DFT results

GeSiCSn (space group R3m, #160), Sn-site As (As_Sn), substituted fraction x = 1/7 by DFT (r2SCAN) => DOS within ~0.4 eV of E_F 0.127 states/eV per atom